First-principles data

Formula	Symmetry	System	Functional	Remark	Result
monoclinic hafnia	P2_1/c	Au_Hf, in its lowest form at each charge	HSE06	not checked against measurements	trace of the relaxation volume tensor for q = -1, E_F at the VBM 4.7 Å³; charge-state -1 relaxation volume, Fermi level pinned to the conduction band edge 4.7 Å³; slope of defect formation energy vs. (001) biaxial tensile strain, charge state -1, Fermi level at VBM -162 meV/%; dE_f/dε (uniaxial stress ∥ [100], tensile ε > 0, q = -1, E_F = E_VBM) -32 meV/%
hydrogen-passivated Si0.5Ge0.5(100)-2×1 surface (one H on each dimer atom)	-	F atom (bonded to Si of the surface; F-surface Si 1.62 Å; one of 2 alike) of reacted ClF3 (split into Cl (on Si) and 3 × F (on Si)), coverage 0.82 per nm²	r2SCAN ΔSCF on r2SCAN+rVV10 geometries	one random arrangement of the alloy; other products may be lower	E_B(F 1s) (adsorbate-free surface E_vac = 0, calibrated to one experimental line) 690.19 eV
Sc/W co-substituted Pca2₁ HfO2 (Sc on 6.25% of cation sites, W on 3.12% of cation sites)	-	stress-free, one quasi-random Hf29Sc2WO64 cell	r2SCAN+rVV10	not checked against measurements	cell length a 5.228 Å; lattice constant b 5.008 Å; c lattice parameter 5.039 Å
cell of 16 MgO formula units in the NaCl structure with 4 Be substituting for Mg	-	one quasi-random cell, (001) film clamped to the lattice of NbN, space group P1	HSE06 on r2SCAN+rVV10 geometries	not checked against measurements; the rock-salt cell is far from its ideal form	theoretical band gap E_g 6.04 eV
Ni2LaSi	R-3m	-	r2SCAN + Boltzmann transport with electron-phonon scattering	this method missed its lab check	electrical resistivity due to phonon scattering at 295 K, current along a 12.2 micro-ohm cm; ρ_ph along the c axis at 295 K 47.1 micro-ohm cm; resistivity due to phonon scattering at T = 295 K (1/σ_avg, with σ averaged over directions) 16.2 micro-ohm cm; EMFP at 295 K (ρλ product / phonon-limited resistivity) 6.90 nm
Pt occupying a single Si vacancy 0.6 Å below the δ-Ni2Si(100) surface with Ni termination	-	axes b < a < c	rev-vdW-DF2	-	Pt height above the topmost atoms of the clean surface -0.86 Å; off-centre displacement of the platinum atom 0.26 Å; Pt–Ni nearest-neighbour distance 2.39 Å; Bader effective charge of Pt -0.54 e; largest atomic displacement in the host lattice 0.17 Å
SiHCl* on Ni(111)	-	-	r2SCAN+rVV10//rev-vdW-DF2	the same calculation in rev-vdW-DF2 missed its lab check; some starts fell apart, so it may be short-lived	formation energy referenced to gas-phase SiH4, HCl and H2 -2.19 eV
wurtzite-structure GaN with 4.17% of its cation sites occupied by B	-	(0001) film at +2% biaxial strain, one quasi-random Ga46B2N48 cell, lowest unconstrained path found for polarization reversal in 48 formula units	r2SCAN+rVV10	-	saddle-point volume per cation site 23.09 Å³; transition-state c/a ratio 1.607; theoretical band gap E_g (at the transition state) 2.12 eV
otherwise clean (10-10)-oriented GaN surface	-	reaction CH3* + H* → CH4(g) (recombinative desorption) at two bonded surface atoms (Al-CH3 and N-H), 1.32 nm² cell	ωB97M-V//r2SCAN+rVV10	not checked against measurements	overall reaction energy, products separated 1.62 eV
gaseous SiBr2I	-	name: dibromoiodosilyl radical	ωB97M-V without VV10//ωB97X-D3(BJ)	not checked against measurements	orientationally averaged static electronic polarizability 16.1 Å³
one Ne atom on free-standing pristine monolayer 1H-WS2	-	-	transition-state theory on rev-vdW-DF2 on r2SCAN+rVV10 geometries	not checked against measurements; rough, by a factor of ten or more; no tunnelling	log10(rate/s⁻¹) for single-pore barrier crossing from the gas (p = 1 bar, T = 25 °C) -144.3; log10(rate/s⁻¹) for single-pore barrier crossing from the gas (p = 1 bar, T = 400 °C) -60.6
the aqueous equilibrium [Co(H2O)6]²⁺ + C2H4NO2⁻ ⇌ [Co(C2H4NO2)(H2O)4]⁺ + 2 H2O	-	ligand, in any protonation state: glycinate	r2SCAN-D4/SMD//B3LYP-D4 with no outer waters	the same calculation in ωB97M-V/SMD missed its lab check; the method's mean absolute error on like measurements is 8.8 log units	binding constant expressed as log10 K at 25 °C 13.5